{"compound": "Hf₃ZrC₂N₂", "space_group": "Pmm2", "method": "DFT (r2SCAN)", "formation energy [eV per atom]": -1.6}
{"compound": "HfCu4ZnAl2", "space_group": "P4/mmm", "method": "DFT (PBEsol)", "formation energy [eV per atom]": -0.2}
{"compound": "Hf3TiGa4Sb4", "space_group": "I4mm", "method": "PET-OMat-S (machine-learned potential)", "formation energy [eV per atom]": -0.3}
{"compound": "Pt₃Ni₂", "space_group": "C2/m", "method": "hybrid DFT (HSE06)", "formation energy [eV per atom]": -0.3}
{"compound": "Heusler TiRu₂Al", "method": "DFT (PBEsol)", "formation energy [eV per atom]": -0.7}
{"compound": "VCo₃Al₂", "space_group": "P4/mmm", "method": "mBEEF", "remark": "doubtful: it includes the strain energy of another functional's geometry", "formation energy [eV per atom]": -0.6}
{"compound": "Cd₆HfO₈", "space_group": "Fm3̄m", "method": "hybrid DFT (HSE06)", "formation energy [eV per atom]": -1.5}
{"compound": "CaVPt₂Sn", "space_group": "I4̄m2", "method": "DFT (PBEsol)", "formation energy [eV per atom]": -0.5}
{"compound": "In₃GaN₄", "space_group": "R3m", "method": "DFT (PBEsol)", "formation energy [eV per atom]": -0.1}
{"compound": "Al₂S₂Se", "space_group": "I4₁md", "method": "r2SCAN+D4", "remark": "doubtful: it includes the strain energy of another functional's geometry", "formation energy [eV per atom]": -1.2}
{"compound": "TlAlS₂", "space_group": "I4/mcm", "method": "DFT (LDA)", "remark": "doubtful: it includes the strain energy of another functional's geometry", "formation energy [eV per atom]": -0.9}
{"compound": "Nb₂Ni₂GeSi", "space_group": "P4mm", "method": "RPA@r2SCAN", "formation energy [eV per atom]": -0.6}
{"compound": "Ag₂Ga₂GeO₆", "space_group": "C2/m", "method": "hybrid DFT (HSE06)", "formation energy [eV per atom]": -1.4}
{"compound": "In5Al3P8", "space_group": "Cm", "method": "vdW-DF-cx", "remark": "doubtful: it includes the strain energy of another functional's geometry", "formation energy [eV per atom]": -0.3}
{"compound": "Sc₂B₂O₄SeS", "space_group": "Cm", "method": "DFT (LDA)", "remark": "doubtful: it includes the strain energy of another functional's geometry", "formation energy [eV per atom]": -2.6}
{"compound": "SrCaGe", "space_group": "F4̄3m", "method": "DFT (r2SCAN)", "formation energy [eV per atom]": -0.7}
{"compound": "Al₂GaP₃", "space_group": "R3", "method": "SCAN", "remark": "doubtful: it includes the strain energy of another functional's geometry", "formation energy [eV per atom]": -0.6}
{"compound": "SnSi₅", "space_group": "C2/m", "method": "revTPSS", "remark": "doubtful: it includes the strain energy of another functional's geometry", "formation energy [eV per atom]": 0.1}
{"compound": "RuCu3", "space_group": "Pm-3m", "method": "DFT (LDA)", "formation energy [eV per atom]": 0.3}
{"compound": "LiZn3", "space_group": "P63/mmc", "method": "PET-MAD-S 1.6 (machine-learned potential)", "formation energy [eV per atom]": -0.2}
{"compound": "Sr₂IrPtGe₆", "space_group": "Amm2", "method": "optB86b-vdW", "formation energy [eV per atom]": -0.6}
{"compound": "Cs₃OI", "space_group": "Pm3̄m", "method": "DFT (r2SCAN)", "formation energy [eV per atom]": -1.4}
{"compound": "CdHg3TeSe3", "space_group": "Cm", "method": "DFT (PBEsol)", "formation energy [eV per atom]": -0.3}
{"compound": "PbMnBr₂I₂", "space_group": "C2/m", "method": "r2SCAN+D3(BJ)", "formation energy [eV per atom]": -1.2}